{"compound": "ScCuSe2", "space_group": "C2/m", "method": "BEEF-vdW", "remark": "doubtful: it includes the strain energy of another functional's geometry", "ΔEf [eV per atom]": -1.1}
{"compound": "Fe4Pd4Ni5", "system": "(100) surface slab, around 9 Å in thickness, indices relative to the ordered structure's axes, outermost Fe exchanged for Pt", "method": "HSE06", "remark": "doubtful: the cells may be in different spin or electronic states, so their differences needn't come from the stated change", "DOS within ~0.2 eV of EF [states/eV per atom]": 0.262, "spin polarization near the Fermi level [%]": -28.84}
{"compound": "TiCoGa2", "space_group": "Cmcm", "method": "PBEsol+DMFT", "largest long-lived d-shell local moment in the paramagnetic state [μ_B]": 0.116, "maximum short-time (τ = 0) d-shell moment [μ_B]": 1.623, "mass enhancement m*/m": 1.264}
{"compound": "Co2Al3(10-11) slab", "space_group": "R-3m", "system": "d_slab = 9.4 Å", "method": "PBEsol", "magnetic moment per atom [Bohr magnetons per atom]": 0.2}
{"compound": "Bi4P3Se", "space_group": "Pm", "method": "r²SCAN", "calculated energy gap [eV]": 0.0}
{"compound": "ferroelectric LiNbO3", "space_group": "R3c", "system": "Pd substituting for Nb, 1 in 8", "method": "HSE06", "calculated width of the largest electronic gap close to EF [eV]": 1.753, "calculated energy of the lowest unoccupied state relative to the highest occupied state [eV]": 0.544, "net magnetic moment of the simulation cell (spin only) [μ_B]": 1, "maximum site-projected spin moment [μ_B]": 0.241, "lab value": "undoped LiNbO3 (R3c): optical gap 3.7 eV (298 K)"}
{"compound": "RhCo5Ni(11-20) slab", "space_group": "R3m", "system": "d_slab = 3.8 Å", "method": "PBEsol", "mean nearest-neighbor separation [angstrom]": 2.315, "separation of the film's two opposite outermost atomic planes [angstrom]": 2.545, "minimum nearest-neighbour distance [angstrom]": 2.217}
{"compound": "SrCa5S6", "space_group": "C2/m", "system": "point defect Bi_{S} (site 1 of 2), 1 of 18 replaced", "method": "HSE06", "a [angstrom]": 7.154, "b [angstrom]": 12.35, "lattice parameter c [angstrom]": 7.076, "average distance from the dopant site to its 6 nearest neighbors [angstrom]": 3.076, "volumetric strain based on volume per atom [%]": 2.787}
{"compound": "Nb2SC MAX phase", "space_group": "P63/mmc", "system": "(11-20) surface, 4.9 Å film", "method": "PET-OMat-S (machine-learned potential)", "surface energy per unit area [J/m^2]": 1.8}
{"compound": "Ta3Mo4(101) slab", "space_group": "I4/mmm", "system": "d_slab = 9.5 Å", "method": "PET-MAD-S 1.6 (machine-learned potential)", "surface energy per unit area [J/m^2]": 3.4}
{"compound": "Ti2Se3", "space_group": "P21/m", "method": "PBEsol", "DOS within ~0.2 eV of EF [states/eV per atom]": 0.647, "modulus of rigidity (Hill average) [GPa]": 39.72, "Hill Young's modulus EH [GPa]": 99.54, "ν_VRH": 0.253, "longitudinal sound speed in the polycrystalline material [km s⁻¹]": 4.598, "speed of sound (shear waves, polycrystal) [km s⁻¹]": 2.643}
{"compound": "TiSn3S6Se2", "space_group": "R-3m", "system": "Cl substituting for Se, 1 in 4", "method": "PBEsol", "reflectivity R(λ = 589 nm) [%]": 29.11, "n(589 nm)": 3.014, "extinction coefficient k at 589 nm": 0.946, "n(193 nm)": 1.816, "extinction coefficient k at 193 nm": 2.294}
{"compound": "HfTiNi2", "space_group": "R-3m", "method": "LDA", "remark": "doubtful: it includes the strain energy of another functional's geometry", "ΔEf [eV per atom]": -0.4}
{"compound": "Sr6MgAg", "space_group": "I4/mmm", "method": "PBEsol", "DOS within ~0.2 eV of EF [states/eV per atom]": 1.009, "modulus of rigidity (Hill average) [GPa]": 10.65, "Hill Young's modulus EH [GPa]": 26.36, "second-order elastic constant C11 [GPa]": 26.95, "second-order elastic constant C12 [GPa]": 11.35, "second-order elastic constant C13 [GPa]": 12.36}
{"compound": "MgPtAs", "space_group": "F-43m", "system": "(110) surface, 12.8 Å film", "method": "LDA", "calculated energy gap [eV]": 0.0}
{"compound": "CoPt2Pd2(110) slab", "space_group": "I4/mmm", "system": "d_slab = 5.7 Å", "method": "PBEsol", "magnetic moment per atom [Bohr magnetons per atom]": 0.7}
{"compound": "Hf4AuGaN2", "space_group": "P-6m2", "system": "point defect Ge_{Ga}, 1 of 4 replaced", "method": "r²SCAN+rVV10", "substitutional energy [eV]": -0.1}
{"compound": "Tl2MnSnCl6(11-20) slab", "space_group": "R-3", "system": "d_slab = 3.7 Å", "method": "r²SCAN", "remark": "not the ground state", "IP [eV]": 5.6}
{"compound": "Y4Se3STe2", "space_group": "C2", "method": "HSE06", "atomic volume [Å3/atom]": 32}
{"compound": "Fe2Co", "space_group": "Fmmm", "method": "LDA", "magnetic moment per atom [Bohr magnetons per atom]": 2.3}
{"compound": "Ba3Rh2BiO9", "space_group": "P-3m1", "system": "point defect Vac_{Rh}^0, supercell size: 30 atoms, reference: pure elements", "method": "MACE-MPA-0 (machine-learned potential)", "formation energy E_f [eV]": 2.7}
{"compound": "In6P2As3Sb", "space_group": "P1", "method": "WC", "calculated energy of the lowest unoccupied state relative to the highest occupied state [eV]": 0.000}
{"compound": "InSiS3", "space_group": "C2/m", "method": "PET-OMat-S+D3(BJ) (machine-learned potential)", "lowest zone-centre optic mode frequency (negative when imaginary) [1/cm]": 38.85}
{"compound": "Pb6Se5S", "space_group": "P-62m", "method": "PBEsol", "calculated energy gap [eV]": 0.0}
{"compound": "Pd13Si2", "space_group": "P-1", "method": "vdW-DF-cx", "DOS within ~0.4 eV of EF [states/eV per atom]": 0.844}
{"compound": "YSc5S6", "space_group": "C2/m", "system": "point defect N_{i}^0, 36-atom host supercell", "method": "r²SCAN", "largest displacement magnitude among host-lattice atoms [angstrom]": 0.380}
{"compound": "Pt5Al3", "space_group": "Pbam", "system": "point defect Ni_{Al} (next to 2 Al and 10 Pt), 1 of 12 replaced", "method": "AM05", "remark": "doubtful: the average over energy may be far from the value at the Fermi level itself, and can even change the other way", "DOS within ~0.4 eV of EF [states/eV per atom]": 0.380}
{"compound": "Y4RhAl", "space_group": "F-43m", "system": "point defect Ge_{Al}, 1 of 4 replaced", "method": "PBEsol", "DOS within ~0.4 eV of EF [states/eV per atom]": 0.843}
{"compound": "SmMnSi", "space_group": "P4/nmm", "method": "MACE-MPA-0 (machine-learned potential)", "atomic volume [Å3/atom]": 20}
{"compound": "Sr5Ca2", "space_group": "C2/m", "system": "neutral Ca vacancy, 28-atom cell, Ca-rich", "method": "HSE06", "remark": "doubtful: it includes the strain energy of another functional's geometry", "formation energy E_f [eV]": 1.0}
{"compound": "potassium hexafluoroiridate(V)", "space_group": "R-3m", "method": "PBEsol", "lowest zone-centre optic mode frequency (negative when imaginary) [1/cm]": 35.20}
{"compound": "chromium diarsenide(100) slab", "space_group": "C2/m", "system": "d_slab = 15.3 Å", "method": "PBEsol", "magnetic moment per atom [Bohr magnetons per atom]": 0.1}